formula; symmetry; case; theory; remark; ΔEf [eV]
La8Sn5P; #82; neutral point defect Sn_i, 28-atom cell, from the pure elements; GGA-PBEsol; -; 0.6
NbWV2S8; #156; neutral point defect Li_i, 36-atom cell, from the pure elements; r2SCAN+D3(BJ); -; -2.4
ordered PtSe1.6Te0.4; #164; neutral point defect Se_Pt (site 1 of 3), 45-atom cell, from the pure elements; rVV10; -; 1.4
ordered Ta0.375Nb0.625P; #1; neutral point defect V_P (site 5 of 5), 32-atom cell, from the pure elements; LDA; doubtful: it includes the strain energy of another functional's geometry; 4.9
MgAgSn; #139; neutral point defect B_i, 30-atom cell, from the pure elements; LDA; doubtful: it includes the strain energy of another functional's geometry; 2.3
MgZn7O8; C2; neutral Zn vacancy (site 3 of 4), 32-atom cell, from the pure elements; HSE; doubtful: it includes the strain energy of another functional's geometry; 7.2
Hf4TiCN4; I4/m; neutral Hf vacancy, 30-atom cell, from the pure elements; GGA-PBEsol; -; 3.5
ordered CsNa0.5Li1.5As; #6; neutral point defect Na_As (next to 4 Li and 2 Na), 32-atom cell, from the pure elements; GGA-PBEsol; doubtful; 3.6
cubic double perovskite Sr2AlSbO6; -; neutral point defect V_Sb, 40-atom cell, from the pure elements; GGA-PBEsol; -; 12.2
ordered In0.5Ga0.25Al0.25P; #7; neutral point defect In_P (next to 1 Al, 2 Ga and 1 In), 32-atom cell, from the pure elements; mBEEF; doubtful: it includes the strain energy of another functional's geometry; 2.8
Ga2Ti2O7; P21/c; neutral Ti vacancy, 44-atom cell, from the pure elements; GGA-PBEsol; -; 12.5
Sc3ZrO; #8; neutral point defect V_O (next to 5 Sc and 1 Zr), 30-atom cell, from the pure elements; r²SCAN; -; 6.2
Sc3HfAl8; Cm; neutral Hf-on-Sc antisite (next to 12 Al and 4 Sc), 36-atom cell, from the pure elements; r2SCAN+D3(BJ)+SOC; doubtful: it includes the strain energy of another functional's geometry; 0.2
Au4Cu3; #139; neutral point defect Au_Cu (13-fold site), 35-atom cell, Cu-rich; r2SCAN+SOC; doubtful: it includes the strain energy of another functional's geometry; 0.1
BaPd2P; #141; neutral point defect O_i, 32-atom cell, from the pure elements; r²SCAN; -; -2.4
LaCu3Ga4; #123; neutral point defect Ga_Cu (8-fold site), 32-atom cell, from the pure elements; SevenNet-l3i5 (machine-learned potential); -; 0.4